We ran DFT (LDA) on HfNbAsP (space group P63mc) (remark: doubtful: it includes the strain energy of another functional's geometry) and found that its formation enthalpy is -1.0 eV per atom. We ran DFT (r2SCAN) on ScNiAs (space group No. 216) and found that its formation enthalpy is -1.1 eV per atom.